DFT results

The 36 Ga atoms in amorphous In-Ga-Zn oxide (In:Ga:Zn = 1:2:1) (defect-free, quenched sample 1) was studied in r2SCAN (remark: such values missed their lab check; a learned potential made the glass), where its mean absolute ⁷¹Ga quadrupolar coupling constant C_Q over all sites equals 17.1 MHz, its site-averaged magnitude of the ⁷¹Ga NMR quadrupolar coupling C_Q (18 sites with 4 O in the first coordination shell) equals 18.9 MHz and its site-averaged magnitude of the ⁷¹Ga NMR quadrupolar coupling C_Q (17 sites with 5 O in the first coordination shell) equals 14.9 MHz.
Within r2SCAN with semicore states, the 12 Ga atoms in amorphous In-Ga-Zn oxide (In:Ga:Zn = 3:1:2) (defect-free, quenched sample 2) (remark: such values missed their lab check; a learned potential made the glass) is found to have a mean absolute ⁷¹Ga quadrupolar coupling constant C_Q over all sites of 18.9 MHz, a site-averaged magnitude of the ⁷¹Ga NMR quadrupolar coupling C_Q (6 sites with 4 O in the first coordination shell) of 20.3 MHz and a site-averaged magnitude of the ⁷¹Ga NMR quadrupolar coupling C_Q (5 sites with 5 O in the first coordination shell) of 16.9 MHz.
Within r2SCAN, the 24 Ga atoms in amorphous InGaZnO4 (cooled at 270 K/ps) (defect-free, quenched sample 4) (remark: such values missed their lab check; a learned potential made the glass) is found to have a mean absolute ⁷¹Ga quadrupolar coupling constant C_Q over all sites of 15.3 MHz, a site-averaged magnitude of the ⁷¹Ga NMR quadrupolar coupling C_Q (12 sites with 4 O in the first coordination shell) of 15.5 MHz and a site-averaged magnitude of the ⁷¹Ga NMR quadrupolar coupling C_Q (11 sites with 5 O in the first coordination shell) of 14.1 MHz.
Within LAK on r2SCAN geometries, the 6 Ga atoms in amorphous phase of In-Ga-Zn-O with 5:1:6 cation stoichiometry (no defects, quench #1) (remark: such values missed their lab check; a learned potential made the glass) is found to have a mean absolute ⁷¹Ga quadrupolar coupling constant C_Q over all sites of 18.6 MHz and a site-averaged magnitude of the ⁷¹Ga NMR quadrupolar coupling C_Q (5 sites with 4 O in the first coordination shell) of 17.8 MHz.
Within r2SCAN with semicore states, the 48 Ga atoms in amorphous indium gallium oxide with an atomic In:Ga ratio of 1:2 (no defects, quench #2) (remark: such values missed their lab check; a learned potential made the glass) is found to have a mean absolute ⁷¹Ga quadrupolar coupling constant C_Q over all sites of 18.2 MHz, a site-averaged magnitude of the ⁷¹Ga NMR quadrupolar coupling C_Q (29 sites with 4 O in the first coordination shell) of 18.5 MHz, a site-averaged magnitude of the ⁷¹Ga NMR quadrupolar coupling C_Q (14 sites with 5 O in the first coordination shell) of 15.8 MHz and a site-averaged magnitude of the ⁷¹Ga NMR quadrupolar coupling C_Q (5 sites with 6 O in the first coordination shell) of 23.7 MHz.
Within r2SCAN, the 6 Ga atoms in amorphous phase of In-Ga-Zn-O with 10:1:1 cation stoichiometry (no defects, quench #2) (remark: such values missed their lab check; a learned potential made the glass) is found to have a mean absolute ⁷¹Ga quadrupolar coupling constant C_Q over all sites of 13.5 MHz, a site-averaged magnitude of the ⁷¹Ga NMR quadrupolar coupling C_Q (3 sites with 4 O in the first coordination shell) of 14.1 MHz and a site-averaged magnitude of the ⁷¹Ga NMR quadrupolar coupling C_Q (3 sites with 5 O in the first coordination shell) of 13.0 MHz.
Within r2SCAN with semicore states, the 21 Ga atoms in amorphous In-Ga-Zn oxide (In:Ga:Zn = 1:3:6) (defect-free, quenched sample 3) (remark: such values missed their lab check; a learned potential made the glass) is found to have a mean absolute ⁷¹Ga quadrupolar coupling constant C_Q over all sites of 15.6 MHz and a site-averaged magnitude of the ⁷¹Ga NMR quadrupolar coupling C_Q (19 sites with 4 O in the first coordination shell) of 16.6 MHz.
Within r2SCAN, the 28 Ga atoms in amorphous In-Ga-Zn oxide (In:Ga:Zn = 2:2:1) (defect-free, quenched sample 7) (remark: such values missed their lab check; a learned potential made the glass) is found to have a mean absolute ⁷¹Ga quadrupolar coupling constant C_Q over all sites of 16.1 MHz, a site-averaged magnitude of the ⁷¹Ga NMR quadrupolar coupling C_Q (18 sites with 4 O in the first coordination shell) of 17.2 MHz and a site-averaged magnitude of the ⁷¹Ga NMR quadrupolar coupling C_Q (9 sites with 5 O in the first coordination shell) of 15.1 MHz.